First-principles data

According to PBEsol on HSE06 geometries, a substitutional osmium impurity at the magnesium site (Os(Mg)) in MgO in Fm-3m (charge +1, spin 1/2, about D4h symmetry, nucleus: Mg with 6 O at 2.07 to 2.13 Å, 3.02 Å from the atom with the most spin, mean of 4 alike) (remark: the isotropic part lacks core polarization) has a ²⁵Mg Fermi contact term a_iso of -2.33 MHz and a b(²⁵Mg) = (A∥ − a)/2 of -0.22 MHz.
At the DD-PBE0 on HSE06 geometries level, the carbon-magnesium pair (C(i)–Mg(Si)) in 4H-SiC (4H polytype, charge -1, spin 1/2, on the quasi-cubic site of Si, about Cs symmetry, nucleus: Mg with 5 C at 2.05 to 2.22 Å, part of the defect, 2.22 Å from the atom with the most spin) (remark: the isotropic part lacks core polarization) shows a ²⁵Mg Fermi contact term a_iso of 0.86 MHz and a b(²⁵Mg) = (A∥ − a)/2 of 0.10 MHz.
At the DD-PBE0 on HSE06 geometries level, a substitutional magnesium impurity at the aluminum site (Mg(Al)) in θ-Al2O3 in C2/m (charge +1, spin 1, on the Al site with 6 O at a mean 1.93 Å, about Cs symmetry, nucleus: Mg with 6 O at 1.94 to 2.12 Å, part of the defect, 2.11 Å from the atom with the most spin) (remark: the isotropic part lacks core polarization) shows a ²⁵Mg Fermi contact term a_iso of 1.88 MHz and a b(²⁵Mg) = (A∥ − a)/2 of 0.14 MHz.
According to HSE06 hybrid DFT, Mg on B's site next to a vacancy of N in h-BN in P63/mmc (at the measured lattice, charge +1, spin 1/2, about Cs symmetry, nucleus: Mg with 3 N at 1.98 to 2.19 Å, part of the defect, 1.98 Å from the atom with the most spin) (remark: the isotropic part lacks core polarization) has a ²⁵Mg Fermi contact term a_iso of 11.4 MHz and a b(²⁵Mg) = (A∥ − a)/2 of -0.91 MHz.
At the r2SCAN on HSE06 geometries level, the magnesium-fluorine pair (Mg(Hf)–F(O)) in monoclinic HfO2 (charge 0, spin 1/2, on the O site with 3 Hf at a mean 2.08 Å, about C1 symmetry, nucleus: Mg with 1 F at 2.07 Å and 6 O at 2.13 to 2.40 Å, part of the defect, 2.17 Å from the atom with the most spin) (remark: this charge is never the stable one; the isotropic part lacks core polarization) shows a ²⁵Mg Fermi contact term a_iso of 2.10 MHz and a b(²⁵Mg) = (A∥ − a)/2 of -0.21 MHz.